Computed values

Within Boltzmann equation in r2SCAN+U, monoclinic HfNiNa2O4 in P2/c, No. 13 (temperature: 300) is found to have a mean relative phonon linewidth at 300 K (r2SCAN+U) of 2.0 %.

orthorhombic VLa2O5 in Pnma, No. 62 (temperature: 300) was studied in Boltzmann equation in r2SCAN+U, where its mean relative phonon linewidth at 300 K (r2SCAN+U) equals 4.4 % and its relative contribution of phonon coherences to the lattice thermal conductivity at 300 K (BTE, r2SCAN+U) equals 18.66 %.

Within Boltzmann equation in r2SCAN+U, cubic WCu3O6 in Pa-3, No. 205 (temperature: 300) is found to have a mean relative phonon linewidth at 300 K (r2SCAN+U) of 5.2 % and a relative contribution of phonon coherences to the lattice thermal conductivity at 300 K (BTE, r2SCAN+U) of 28.22 %.

Within Boltzmann equation in r2SCAN+U, alpha-VO(SO4) in P4/n (temperature: 300) is found to have a mean relative phonon linewidth at 300 K (r2SCAN+U) of 1.4 % and a relative contribution of phonon coherences to the lattice thermal conductivity at 300 K (BTE, r2SCAN+U) of 2.99 %.